Relaxed structures from a DFT study of Ir(CH2CHCH)(CO)3 adsorbed on Ir(100)

They can include metastable forms and reference structures, such as a clean host or a free molecule. Learned potentials proposed many of the starting structures, and made any amorphous part.

A slab (C6H4Ir126O3), relaxed in rev-vdW-DF2 with the first 75 atoms held:
139
Lattice="13.643 0 0 0 13.643 0 0 0 25" pbc="T T F"
Ir 0 0 6
Ir 2.729 0 6
Ir 5.457 0 6
Ir 8.186 0 6
Ir 10.914 0 6
Ir 0 2.729 6
Ir 2.729 2.729 6
Ir 5.457 2.729 6
Ir 8.186 2.729 6
Ir 10.914 2.729 6
Ir 0 5.457 6
Ir 2.729 5.457 6
Ir 5.457 5.457 6
Ir 8.186 5.457 6
Ir 10.914 5.457 6
Ir 0 8.186 6
Ir 2.729 8.186 6
Ir 5.457 8.186 6
Ir 8.186 8.186 6
Ir 10.914 8.186 6
Ir 0 10.914 6
Ir 2.729 10.914 6
Ir 5.457 10.914 6
Ir 8.186 10.914 6
Ir 10.914 10.914 6
Ir 1.364 1.364 7.929
Ir 4.093 1.364 7.929
Ir 6.822 1.364 7.929
Ir 9.55 1.364 7.929
Ir 12.279 1.364 7.929
Ir 1.364 4.093 7.929
Ir 4.093 4.093 7.929
Ir 6.822 4.093 7.929
Ir 9.55 4.093 7.929
Ir 12.279 4.093 7.929
Ir 1.364 6.822 7.929
Ir 4.093 6.822 7.929
Ir 6.822 6.822 7.929
Ir 9.55 6.822 7.929
Ir 12.279 6.822 7.929
Ir 1.364 9.55 7.929
Ir 4.093 9.55 7.929
Ir 6.822 9.55 7.929
Ir 9.55 9.55 7.929
Ir 12.279 9.55 7.929
Ir 1.364 12.279 7.929
Ir 4.093 12.279 7.929
Ir 6.822 12.279 7.929
Ir 9.55 12.279 7.929
Ir 12.279 12.279 7.929
Ir 0 0 9.859
Ir 2.729 0 9.859
Ir 5.457 0 9.859
Ir 8.186 0 9.859
Ir 10.914 0 9.859
Ir 0 2.729 9.859
Ir 2.729 2.729 9.859
Ir 5.457 2.729 9.859
Ir 8.186 2.729 9.859
Ir 10.914 2.729 9.859
Ir 0 5.457 9.859
Ir 2.729 5.457 9.859
Ir 5.457 5.457 9.859
Ir 8.186 5.457 9.859
Ir 10.914 5.457 9.859
Ir 0 8.186 9.859
Ir 2.729 8.186 9.859
Ir 5.457 8.186 9.859
Ir 8.186 8.186 9.859
Ir 10.914 8.186 9.859
Ir 0 10.914 9.859
Ir 2.729 10.914 9.859
Ir 5.457 10.914 9.859
Ir 8.186 10.914 9.859
Ir 10.914 10.914 9.859
Ir 1.357 1.365 11.812
Ir 4.103 1.353 11.802
Ir 6.822 1.366 11.81
Ir 9.555 1.365 11.807
Ir 12.276 1.362 11.809
Ir 1.346 4.087 11.78
Ir 4.091 4.092 11.807
Ir 6.817 4.095 11.82
Ir 9.548 4.092 11.817
Ir 12.283 4.087 11.818
Ir 1.372 6.83 11.809
Ir 4.101 6.829 11.827
Ir 6.811 6.829 11.827
Ir 9.55 6.819 11.811
Ir 12.289 6.813 11.818
Ir 4.101 9.545 11.824
Ir 1.367 9.556 11.81
Ir 6.827 9.556 11.806
Ir 9.549 9.552 11.805
Ir 12.273 9.553 11.804
Ir 1.363 12.281 11.811
Ir 4.091 12.275 11.807
Ir 6.824 12.28 11.805
Ir 9.55 12.28 11.809
Ir 12.275 12.282 11.802
Ir 2.731 0 13.624
Ir 8.188 0.001 13.628
Ir 10.918 0.003 13.627
Ir 13.64 0 13.629
Ir 5.449 2.697 13.62
Ir 8.193 2.719 13.63
Ir 10.93 2.725 13.632
Ir 2.707 5.423 13.635
Ir 8.198 5.456 13.629
Ir 10.907 5.456 13.628
Ir 8.189 8.192 13.63
Ir 10.904 8.19 13.626
Ir 13.613 8.215 13.617
Ir 2.728 10.94 13.625
Ir 5.463 10.918 13.628
Ir 8.187 10.917 13.628
Ir 10.914 10.918 13.627
Ir 13.634 10.928 13.624
Ir 5.456 13.633 13.625
Ir 2.721 2.731 13.669
Ir 0.032 2.752 13.731
Ir 13.599 5.503 13.681
Ir 2.679 8.245 13.741
Ir 5.466 8.197 13.668
Ir 5.497 5.405 13.753
C 1.43 3.345 15.188
C 1.597 4.815 15.371
H 0.53 5.367 15.461
Ir 3.967 6.733 15.617
C 2.475 8.187 15.747
C 5.312 5.149 15.755
H 1.461 2.717 16.094
C 2.43 5.389 16.495
O 5.734 4.458 16.611
O 1.844 8.684 16.61
H 2.971 4.588 17.019
H 1.861 6.005 17.203
C 4.729 7.437 17.192
O 5.207 7.872 18.145

A slab (C6H4Ir126O3), relaxed in rev-vdW-DF2 with the first 75 atoms held:
139
Lattice="13.643 0 0 0 13.643 0 0 0 25" pbc="T T F"
Ir 0 0 6
Ir 2.729 0 6
Ir 5.457 0 6
Ir 8.186 0 6
Ir 10.914 0 6
Ir 0 2.729 6
Ir 2.729 2.729 6
Ir 5.457 2.729 6
Ir 8.186 2.729 6
Ir 10.914 2.729 6
Ir 0 5.457 6
Ir 2.729 5.457 6
Ir 5.457 5.457 6
Ir 8.186 5.457 6
Ir 10.914 5.457 6
Ir 0 8.186 6
Ir 2.729 8.186 6
Ir 5.457 8.186 6
Ir 8.186 8.186 6
Ir 10.914 8.186 6
Ir 0 10.914 6
Ir 2.729 10.914 6
Ir 5.457 10.914 6
Ir 8.186 10.914 6
Ir 10.914 10.914 6
Ir 1.364 1.364 7.929
Ir 4.093 1.364 7.929
Ir 6.822 1.364 7.929
Ir 9.55 1.364 7.929
Ir 12.279 1.364 7.929
Ir 1.364 4.093 7.929
Ir 4.093 4.093 7.929
Ir 6.822 4.093 7.929
Ir 9.55 4.093 7.929
Ir 12.279 4.093 7.929
Ir 1.364 6.822 7.929
Ir 4.093 6.822 7.929
Ir 6.822 6.822 7.929
Ir 9.55 6.822 7.929
Ir 12.279 6.822 7.929
Ir 1.364 9.55 7.929
Ir 4.093 9.55 7.929
Ir 6.822 9.55 7.929
Ir 9.55 9.55 7.929
Ir 12.279 9.55 7.929
Ir 1.364 12.279 7.929
Ir 4.093 12.279 7.929
Ir 6.822 12.279 7.929
Ir 9.55 12.279 7.929
Ir 12.279 12.279 7.929
Ir 0 0 9.859
Ir 2.729 0 9.859
Ir 5.457 0 9.859
Ir 8.186 0 9.859
Ir 10.914 0 9.859
Ir 0 2.729 9.859
Ir 2.729 2.729 9.859
Ir 5.457 2.729 9.859
Ir 8.186 2.729 9.859
Ir 10.914 2.729 9.859
Ir 0 5.457 9.859
Ir 2.729 5.457 9.859
Ir 5.457 5.457 9.859
Ir 8.186 5.457 9.859
Ir 10.914 5.457 9.859
Ir 0 8.186 9.859
Ir 2.729 8.186 9.859
Ir 5.457 8.186 9.859
Ir 8.186 8.186 9.859
Ir 10.914 8.186 9.859
Ir 0 10.914 9.859
Ir 2.729 10.914 9.859
Ir 5.457 10.914 9.859
Ir 8.186 10.914 9.859
Ir 10.914 10.914 9.859
Ir 1.362 1.361 11.803
Ir 4.089 1.359 11.805
Ir 6.818 1.362 11.801
Ir 9.557 1.37 11.823
Ir 12.268 1.376 11.827
Ir 1.37 4.088 11.797
Ir 4.093 4.09 11.805
Ir 6.821 4.096 11.806
Ir 9.554 4.087 11.829
Ir 12.275 4.086 11.821
Ir 1.377 6.831 11.797
Ir 4.096 6.821 11.807
Ir 6.826 6.835 11.815
Ir 9.563 6.815 11.849
Ir 12.283 6.82 11.818
Ir 9.539 9.543 11.824
Ir 12.272 9.544 11.819
Ir 1.363 9.555 11.807
Ir 4.091 9.553 11.806
Ir 6.812 9.559 11.804
Ir 1.364 12.28 11.803
Ir 4.091 12.279 11.81
Ir 6.816 12.278 11.8
Ir 9.55 12.277 11.806
Ir 12.278 12.28 11.809
Ir 0 0.001 13.63
Ir 2.725 -0.001 13.627
Ir 0.027 2.722 13.627
Ir 2.728 2.728 13.625
Ir 5.445 2.72 13.623
Ir 8.146 2.698 13.614
Ir 0.043 5.458 13.608
Ir 2.728 5.457 13.623
Ir 5.43 5.455 13.618
Ir 0.032 8.189 13.622
Ir 2.737 8.188 13.626
Ir 5.451 8.194 13.628
Ir 0.006 10.922 13.628
Ir 2.729 10.916 13.628
Ir 5.454 10.917 13.629
Ir 8.177 10.921 13.628
Ir 10.914 10.944 13.623
Ir 5.456 13.641 13.627
Ir 8.179 13.629 13.624
Ir 10.912 13.63 13.628
Ir 8.101 5.415 13.726
Ir 10.989 5.455 13.692
Ir 8.168 8.197 13.66
Ir 10.903 2.707 13.753
Ir 10.955 8.262 13.774
Ir 9.542 6.734 15.62
C 11.069 8.29 15.745
C 10.269 2.874 15.849
C 8.031 5.352 15.755
C 11.133 5.366 15.77
C 11.243 3.918 15.87
H 9.215 3.129 15.994
H 12.261 3.592 16.125
H 12.032 5.857 16.168
H 10.56 1.933 16.323
O 7.399 4.813 16.594
O 11.612 8.787 16.663
C 9.048 7.325 17.333
O 8.745 7.676 18.388

A slab (C6H4Ir126O3), relaxed in rev-vdW-DF2 with the first 75 atoms held:
139
Lattice="13.643 0 0 0 13.643 0 0 0 25" pbc="T T F"
Ir 0 0 6
Ir 2.729 0 6
Ir 5.457 0 6
Ir 8.186 0 6
Ir 10.914 0 6
Ir 0 2.729 6
Ir 2.729 2.729 6
Ir 5.457 2.729 6
Ir 8.186 2.729 6
Ir 10.914 2.729 6
Ir 0 5.457 6
Ir 2.729 5.457 6
Ir 5.457 5.457 6
Ir 8.186 5.457 6
Ir 10.914 5.457 6
Ir 0 8.186 6
Ir 2.729 8.186 6
Ir 5.457 8.186 6
Ir 8.186 8.186 6
Ir 10.914 8.186 6
Ir 0 10.914 6
Ir 2.729 10.914 6
Ir 5.457 10.914 6
Ir 8.186 10.914 6
Ir 10.914 10.914 6
Ir 1.364 1.364 7.929
Ir 4.093 1.364 7.929
Ir 6.822 1.364 7.929
Ir 9.55 1.364 7.929
Ir 12.279 1.364 7.929
Ir 1.364 4.093 7.929
Ir 4.093 4.093 7.929
Ir 6.822 4.093 7.929
Ir 9.55 4.093 7.929
Ir 12.279 4.093 7.929
Ir 1.364 6.822 7.929
Ir 4.093 6.822 7.929
Ir 6.822 6.822 7.929
Ir 9.55 6.822 7.929
Ir 12.279 6.822 7.929
Ir 1.364 9.55 7.929
Ir 4.093 9.55 7.929
Ir 6.822 9.55 7.929
Ir 9.55 9.55 7.929
Ir 12.279 9.55 7.929
Ir 1.364 12.279 7.929
Ir 4.093 12.279 7.929
Ir 6.822 12.279 7.929
Ir 9.55 12.279 7.929
Ir 12.279 12.279 7.929
Ir 0 0 9.859
Ir 2.729 0 9.859
Ir 5.457 0 9.859
Ir 8.186 0 9.859
Ir 10.914 0 9.859
Ir 0 2.729 9.859
Ir 2.729 2.729 9.859
Ir 5.457 2.729 9.859
Ir 8.186 2.729 9.859
Ir 10.914 2.729 9.859
Ir 0 5.457 9.859
Ir 2.729 5.457 9.859
Ir 5.457 5.457 9.859
Ir 8.186 5.457 9.859
Ir 10.914 5.457 9.859
Ir 0 8.186 9.859
Ir 2.729 8.186 9.859
Ir 5.457 8.186 9.859
Ir 8.186 8.186 9.859
Ir 10.914 8.186 9.859
Ir 0 10.914 9.859
Ir 2.729 10.914 9.859
Ir 5.457 10.914 9.859
Ir 8.186 10.914 9.859
Ir 10.914 10.914 9.859
Ir 1.362 1.366 11.809
Ir 4.088 1.374 11.801
Ir 6.817 1.369 11.809
Ir 9.538 1.351 11.829
Ir 12.273 1.359 11.814
Ir 1.365 4.096 11.803
Ir 4.091 4.099 11.8
Ir 6.821 4.095 11.803
Ir 9.555 4.095 11.802
Ir 12.282 4.093 11.805
Ir 1.365 6.822 11.81
Ir 4.09 6.82 11.804
Ir 6.822 6.821 11.806
Ir 9.55 6.82 11.807
Ir 12.283 6.817 11.803
Ir 1.368 9.548 11.803
Ir 4.093 9.546 11.798
Ir 9.565 9.549 11.812
Ir 12.296 9.537 11.792
Ir 6.835 9.553 11.819
Ir 1.367 12.283 11.812
Ir 4.093 12.283 11.811
Ir 6.823 12.285 11.841
Ir 12.276 12.271 11.816
Ir 9.538 12.285 11.859
Ir 0.024 0.001 13.622
Ir 2.738 0.005 13.624
Ir 0.004 2.735 13.626
Ir 2.725 2.736 13.626
Ir 5.445 2.753 13.62
Ir 8.186 2.751 13.615
Ir 10.916 2.758 13.62
Ir 0.001 5.457 13.628
Ir 2.73 5.457 13.626
Ir 5.457 5.46 13.625
Ir 8.186 5.454 13.624
Ir 10.916 5.463 13.625
Ir 0.004 8.183 13.627
Ir 2.732 8.187 13.627
Ir 5.453 8.176 13.625
Ir 8.189 8.156 13.622
Ir 10.928 8.18 13.622
Ir 0.007 10.905 13.622
Ir 2.724 10.912 13.623
Ir 5.421 10.884 13.611
Ir 10.948 10.882 13.641
Ir 5.409 0.034 13.697
Ir 10.971 0.057 13.748
Ir 8.177 0.011 13.807
Ir 8.163 10.831 13.763
C 6.534 13.455 15.328
Ir 9.669 12.232 15.643
C 11.029 0.183 15.753
C 8.149 10.8 15.781
H 6.36 12.48 15.805
C 7.583 0.557 15.935
H 7.587 1.658 15.897
O 11.522 0.814 16.617
O 7.572 10.262 16.659
C 8.443 13.522 16.93
C 10.59 11.358 17.021
H 9.087 0.556 17.5
H 7.886 12.851 17.597
O 11.173 10.808 17.848

A slab (C6H4Ir126O3), relaxed in rev-vdW-DF2 with the first 75 atoms held:
139
Lattice="13.643 0 0 0 13.643 0 0 0 25" pbc="T T F"
Ir 0 0 6
Ir 2.729 0 6
Ir 5.457 0 6
Ir 8.186 0 6
Ir 10.914 0 6
Ir 0 2.729 6
Ir 2.729 2.729 6
Ir 5.457 2.729 6
Ir 8.186 2.729 6
Ir 10.914 2.729 6
Ir 0 5.457 6
Ir 2.729 5.457 6
Ir 5.457 5.457 6
Ir 8.186 5.457 6
Ir 10.914 5.457 6
Ir 0 8.186 6
Ir 2.729 8.186 6
Ir 5.457 8.186 6
Ir 8.186 8.186 6
Ir 10.914 8.186 6
Ir 0 10.914 6
Ir 2.729 10.914 6
Ir 5.457 10.914 6
Ir 8.186 10.914 6
Ir 10.914 10.914 6
Ir 1.364 1.364 7.929
Ir 4.093 1.364 7.929
Ir 6.822 1.364 7.929
Ir 9.55 1.364 7.929
Ir 12.279 1.364 7.929
Ir 1.364 4.093 7.929
Ir 4.093 4.093 7.929
Ir 6.822 4.093 7.929
Ir 9.55 4.093 7.929
Ir 12.279 4.093 7.929
Ir 1.364 6.822 7.929
Ir 4.093 6.822 7.929
Ir 6.822 6.822 7.929
Ir 9.55 6.822 7.929
Ir 12.279 6.822 7.929
Ir 1.364 9.55 7.929
Ir 4.093 9.55 7.929
Ir 6.822 9.55 7.929
Ir 9.55 9.55 7.929
Ir 12.279 9.55 7.929
Ir 1.364 12.279 7.929
Ir 4.093 12.279 7.929
Ir 6.822 12.279 7.929
Ir 9.55 12.279 7.929
Ir 12.279 12.279 7.929
Ir 0 0 9.859
Ir 2.729 0 9.859
Ir 5.457 0 9.859
Ir 8.186 0 9.859
Ir 10.914 0 9.859
Ir 0 2.729 9.859
Ir 2.729 2.729 9.859
Ir 5.457 2.729 9.859
Ir 8.186 2.729 9.859
Ir 10.914 2.729 9.859
Ir 0 5.457 9.859
Ir 2.729 5.457 9.859
Ir 5.457 5.457 9.859
Ir 8.186 5.457 9.859
Ir 10.914 5.457 9.859
Ir 0 8.186 9.859
Ir 2.729 8.186 9.859
Ir 5.457 8.186 9.859
Ir 8.186 8.186 9.859
Ir 10.914 8.186 9.859
Ir 0 10.914 9.859
Ir 2.729 10.914 9.859
Ir 5.457 10.914 9.859
Ir 8.186 10.914 9.859
Ir 10.914 10.914 9.859
Ir 1.355 1.377 11.797
Ir 4.097 1.371 11.797
Ir 6.824 1.362 11.803
Ir 9.549 1.364 11.803
Ir 12.274 1.363 11.808
Ir 1.365 4.096 11.807
Ir 4.096 4.093 11.805
Ir 6.827 4.089 11.805
Ir 9.55 4.091 11.81
Ir 12.276 4.091 11.806
Ir 1.352 6.826 11.815
Ir 4.09 6.821 11.806
Ir 6.824 6.818 11.802
Ir 9.551 6.816 11.8
Ir 12.27 6.813 11.805
Ir 9.552 9.55 11.806
Ir 12.286 9.539 11.825
Ir 1.37 9.562 11.848
Ir 4.099 9.554 11.829
Ir 6.816 9.556 11.823
Ir 1.365 12.283 11.817
Ir 4.1 12.276 11.82
Ir 6.809 12.267 11.828
Ir 9.549 12.278 11.809
Ir 12.284 12.272 11.819
Ir 2.727 0.043 13.608
Ir 5.464 0.028 13.627
Ir 8.185 0 13.63
Ir 10.907 0.005 13.628
Ir 13.64 0.032 13.622
Ir 2.729 2.728 13.623
Ir 5.458 2.729 13.625
Ir 8.186 2.725 13.627
Ir 10.913 2.729 13.628
Ir 13.641 2.737 13.626
Ir 2.73 5.43 13.618
Ir 5.466 5.445 13.624
Ir 8.188 5.456 13.627
Ir 10.912 5.454 13.629
Ir 13.634 5.451 13.628
Ir 5.488 8.146 13.614
Ir 8.2 8.18 13.624
Ir 10.907 8.177 13.629
Ir 8.199 10.912 13.628
Ir 10.885 10.914 13.623
Ir 2.77 8.101 13.728
Ir 13.632 8.168 13.66
Ir 2.731 10.989 13.688
Ir 5.478 10.906 13.755
Ir 13.568 10.954 13.77
Ir 1.452 9.547 15.621
C 13.542 11.057 15.748
C 2.833 8.027 15.752
C 2.827 11.135 15.761
C 5.314 10.262 15.851
C 4.276 11.241 15.868
H 5.056 9.209 15.993
H 4.603 12.257 16.127
H 2.338 12.035 16.16
H 6.257 10.549 16.323
O 3.369 7.396 16.595
O 13.032 11.602 16.658
C 0.887 9.063 17.347
O 0.558 8.769 18.41

A slab (C6H4Ir126O3), relaxed in rev-vdW-DF2 with the first 75 atoms held:
139
Lattice="13.643 0 0 0 13.643 0 0 0 25" pbc="T T F"
Ir 0 0 6
Ir 2.729 0 6
Ir 5.457 0 6
Ir 8.186 0 6
Ir 10.914 0 6
Ir 0 2.729 6
Ir 2.729 2.729 6
Ir 5.457 2.729 6
Ir 8.186 2.729 6
Ir 10.914 2.729 6
Ir 0 5.457 6
Ir 2.729 5.457 6
Ir 5.457 5.457 6
Ir 8.186 5.457 6
Ir 10.914 5.457 6
Ir 0 8.186 6
Ir 2.729 8.186 6
Ir 5.457 8.186 6
Ir 8.186 8.186 6
Ir 10.914 8.186 6
Ir 0 10.914 6
Ir 2.729 10.914 6
Ir 5.457 10.914 6
Ir 8.186 10.914 6
Ir 10.914 10.914 6
Ir 1.364 1.364 7.929
Ir 4.093 1.364 7.929
Ir 6.822 1.364 7.929
Ir 9.55 1.364 7.929
Ir 12.279 1.364 7.929
Ir 1.364 4.093 7.929
Ir 4.093 4.093 7.929
Ir 6.822 4.093 7.929
Ir 9.55 4.093 7.929
Ir 12.279 4.093 7.929
Ir 1.364 6.822 7.929
Ir 4.093 6.822 7.929
Ir 6.822 6.822 7.929
Ir 9.55 6.822 7.929
Ir 12.279 6.822 7.929
Ir 1.364 9.55 7.929
Ir 4.093 9.55 7.929
Ir 6.822 9.55 7.929
Ir 9.55 9.55 7.929
Ir 12.279 9.55 7.929
Ir 1.364 12.279 7.929
Ir 4.093 12.279 7.929
Ir 6.822 12.279 7.929
Ir 9.55 12.279 7.929
Ir 12.279 12.279 7.929
Ir 0 0 9.859
Ir 2.729 0 9.859
Ir 5.457 0 9.859
Ir 8.186 0 9.859
Ir 10.914 0 9.859
Ir 0 2.729 9.859
Ir 2.729 2.729 9.859
Ir 5.457 2.729 9.859
Ir 8.186 2.729 9.859
Ir 10.914 2.729 9.859
Ir 0 5.457 9.859
Ir 2.729 5.457 9.859
Ir 5.457 5.457 9.859
Ir 8.186 5.457 9.859
Ir 10.914 5.457 9.859
Ir 0 8.186 9.859
Ir 2.729 8.186 9.859
Ir 5.457 8.186 9.859
Ir 8.186 8.186 9.859
Ir 10.914 8.186 9.859
Ir 0 10.914 9.859
Ir 2.729 10.914 9.859
Ir 5.457 10.914 9.859
Ir 8.186 10.914 9.859
Ir 10.914 10.914 9.859
Ir 1.36 1.362 11.809
Ir 4.089 1.366 11.804
Ir 6.825 1.367 11.804
Ir 9.553 1.361 11.809
Ir 12.278 1.367 11.804
Ir 1.361 4.092 11.805
Ir 4.093 4.087 11.804
Ir 6.826 4.087 11.801
Ir 9.554 4.095 11.807
Ir 12.278 4.091 11.805
Ir 1.375 6.828 11.822
Ir 4.093 6.817 11.82
Ir 6.831 6.816 11.809
Ir 9.547 6.822 11.829
Ir 12.277 6.819 11.805
Ir 1.37 9.549 11.834
Ir 4.074 9.544 11.826
Ir 9.545 9.545 11.826
Ir 12.278 9.549 11.809
Ir 6.817 9.561 11.799
Ir 1.372 12.27 11.823
Ir 4.092 12.284 11.806
Ir 6.844 12.291 11.807
Ir 9.551 12.276 11.825
Ir 12.278 12.28 11.805
Ir 2.73 0.027 13.623
Ir 5.463 0.013 13.62
Ir 8.188 0.015 13.634
Ir 10.917 0.002 13.63
Ir 13.635 0.004 13.629
Ir -0.001 2.729 13.628
Ir 2.728 2.73 13.624
Ir 5.459 2.723 13.627
Ir 8.189 2.727 13.628
Ir 10.915 2.729 13.628
Ir 2.727 5.425 13.625
Ir 5.464 5.429 13.619
Ir 8.187 5.435 13.633
Ir 10.917 5.457 13.631
Ir 13.636 5.451 13.628
Ir 10.929 8.186 13.636
Ir 13.623 8.179 13.631
Ir 10.923 10.914 13.629
Ir 13.617 10.92 13.629
Ir 5.458 10.958 13.603
Ir 5.493 8.164 13.65
Ir 8.17 8.2 13.684
Ir 8.168 10.903 13.686
Ir 2.682 8.114 13.764
Ir 2.69 10.983 13.772
C 6.032 8.368 15.637
Ir 4.247 9.588 15.609
C 7.436 8.835 15.706
C 7.817 10.272 15.712
C 2.9 8.013 15.78
C 2.693 11.059 15.774
H 7.044 10.948 16.105
H 5.875 7.432 16.194
H 8.783 10.44 16.208
H 8.078 8.196 16.332
O 2.494 7.388 16.692
O 2.162 11.618 16.662
C 4.659 9.992 17.393
O 4.931 10.233 18.487
